compound & symmetry & theory & result \\
\hline
BrCl$_2$ILi$_4$ & I-4 & AM05 & theoretical smallest direct gap 4.787 eV \\
C$_4$Ge$_2$Pb$_3$Sn$_3$ & Pmm2 & PBEsol & density of states within about 0.4 eV of the Fermi level 0.182 states/eV per atom \\
BiLaLuSb & R3m & r²SCAN & lattice constant a 4.516 Å; lattice constant c 22.01 Å; density 8.258 g/cm³; mean distance to the nearest neighbour 3.141 Å \\
AuK$_2$ & P6/mmm & r²SCAN & density of states within about 0.2 eV of the Fermi level 0.373 states/eV per atom; mean Fermi velocity 6.449 10⁵ m/s; elastic constant C11 16.84 GPa; elastic constant C12 22.31 GPa; elastic constant C13 4.62 GPa; elastic constant C33 28.77 GPa \\